DFT results

MS1 predicts that a neutral Sn vacancy (V_Sn) (site 5 of 6) in Sn3Si2 [Cm] (30-atom cell) has a density of states within about 0.4 eV of the Fermi energy of 0.232 states/eV per atom.
HSEsol gives CoLaGe3 [I4mm] a density of states within about 0.4 eV of the Fermi energy of 0.273 states/eV per atom.
HSE06 predicts that TaTi3C4 [Cmmm] has a density of states within about 0.4 eV of the Fermi energy of 0.175 states/eV per atom.
PBEsol gives a substitutional Nb impurity at the Sc site (Nb_Sc) (12-fold site) in Al2Zn9Sc3 [C2/m] (1 in 6) a density of states within about 0.4 eV of the Fermi energy of 0.466 states/eV per atom.
PBEsol gives a substitutional W impurity at the Ti site (W_Ti) (7-fold site) in NiPdTi2Si4 [Pm] (1 in 8) a density of states within about 0.4 eV of the Fermi energy of 0.471 states/eV per atom.
HSE12 gives a neutral Ir-on-Si antisite defect (Ir_Si) in PdIrSi [F-43m] (48-atom cell) a density of states within about 0.4 eV of the Fermi energy of 0.303 states/eV per atom.
HSE06 predicts that PdTe5 [P2/m] has a density of states within about 0.4 eV of the Fermi energy of 0.319 states/eV per atom.
HSE06 gives FeAlSi [I4mm] a density of states within about 0.4 eV of the Fermi energy of 0.116 states/eV per atom, a spin polarization near E_F of 99.77 % and a maximum spin magnetic moment on a single atom of 1.467 μ_B.
r²SCAN+D3(BJ) gives Sc substituting for W (next to 6 Se) in TaWSSe3 [P3m1] (1 in 6) a density of states within about 0.4 eV of the Fermi energy of 0.450 states/eV per atom.
r2SCAN gives Co4FeHf [F-43m] a density of states within about 0.4 eV of the Fermi energy of 0.915 states/eV per atom, a spin polarization near E_F of -56.56 % and a maximum spin magnetic moment on a single atom of 3.090 μ_B.
r2SCAN gives a substitutional Sn impurity at the Fe site (Sn_Fe) in Al3Fe2Si [Fd-3m] (1 in 8) a density of states within about 0.4 eV of the Fermi energy of 0.464 states/eV per atom.
r²SCAN+SOC predicts that a neutral Ta vacancy (V_Ta) (3-fold site) in GaTa3C2 [P63/mmc] (48-atom cell) has a density of states within about 0.4 eV of the Fermi energy of 0.255 states/eV per atom.
HSE12s gives a neutral Si vacancy in CaPt2ZnSi [P4/nmm] (30-atom cell) a density of states within about 0.4 eV of the Fermi energy of 0.359 states/eV per atom.
LDA predicts that a substitutional C impurity at the N site (C_N) (site 2 of 4) in Ga5N4As [R3m] (1 in 16) has a density of states within about 0.4 eV of the Fermi energy of 0.070 states/eV per atom.
r2SCAN gives Bi2SnInNi2 [P42/mcm] a density of states within about 0.4 eV of the Fermi energy of 0.476 states/eV per atom and a ΔE_mix vs. P42/mcm Ni2InSn3 and P42/mcm Ni2InBi3 of 24.43 meV/atom.
HSE06 gives CoNbHfSi2 [C2/m] a density of states within about 0.4 eV of the Fermi energy of 0.379 states/eV per atom.
r2SCAN gives a neutral Sn interstitial (Sn_i) in Sn4Ni2Pt [R-3m] (28-atom cell) a density of states within about 0.4 eV of the Fermi energy of 0.341 states/eV per atom.
PBEsol gives a substitutional Zr impurity at the Sc site (Zr_Sc) in Zn4ScCa [F-43m] (1 in 4) a density of states within about 0.4 eV of the Fermi energy of 0.595 states/eV per atom.
PBEsol gives a neutral Pd vacancy (V_Pd) (next to 10 Pd and 2 Pt) in Pd7Pt2 [P-31m] (27-atom cell) a density of states within about 0.4 eV of the Fermi energy of 1.608 states/eV per atom.
r2SCAN predicts that a substitutional Sn impurity at the Si site (Sn_Si) (5-fold site) in Al4Ba2Si3Ge [C222] (1 in 9) has a density of states within about 0.4 eV of the Fermi energy of 0.305 states/eV per atom.
r2SCAN predicts that Sc4Sb2AsTe [P2/m] has a density of states within about 0.4 eV of the Fermi energy of 0.339 states/eV per atom.
r²SCAN+SOC predicts that Bi3AuPd12 [P4/mmm] has a density of states within about 0.4 eV of the Fermi energy of 0.507 states/eV per atom.
HSE06 gives a neutral C-on-B antisite in Zr6B2CS3 [P-1] (36-atom cell) a density of states within about 0.4 eV of the Fermi energy of 0.262 states/eV per atom.
r2SCAN predicts that a neutral Al vacancy (V_Al) in AlTi3O [Cmcm] (30-atom cell) (remark: doubtful: the average over energy may be far from the value at the Fermi level itself, and can even change the other way) has a density of states within about 0.4 eV of the Fermi energy of 0.643 states/eV per atom.